InBi [Pmmn] was studied in PBE+D4, where its bulk modulus equals 48 GPa.
ordered AuAl1.25Ga0.75 [P-42m] (ordered, space group P-42m, 58% unlike pairs) was studied in MACE-MPA-0 (machine-learned potential), where its bulk modulus equals 91 GPa.
ordered Ga1.5Al1.5PN2 [Cm] was studied in PET-OMat-S (machine-learned potential), where its shear modulus (Hill average) equals 82.32 GPa, its Young's modulus (Hill average) equals 204.7 GPa, its Poisson's ratio (Hill average) equals 0.243, its Vickers hardness (empirical estimate) equals 12.43 GPa, its longitudinal speed of sound in a polycrystal equals 7.694 km/s and its transverse speed of sound in a polycrystal equals 4.481 km/s.
MgSe [P63mc] was studied in DFT-PBE, where its volume equals 26.9 Å³/atom.
ordered SrZr0.5Ti0.5O3 [Pmm2] was studied in DFT-PBEsol (remark: doubtful), where its mean electron effective mass equals 1.04 m_e.
LuZn3PAs2 [P-6m2] (+1% uniaxial deformation along [0001], cell otherwise fixed) was studied in DFT (LDA), where its hole mass (harmonic mean over directions) equals 0.132 m_e, its energy relative to the unstrained cell equals 1.200 meV/atom and its uniaxial stress, positive in tension equals 1.714 GPa.
MoCl6 [Im-3m] was studied in rSCAN (remark: doubtful: it includes the strain energy of another functional's geometry), where its formation energy equals -0.90 eV/atom.
Within DFT-PBE, In3AsSb2 [Imm2] is found to have a volume of 34.4 Å³/atom.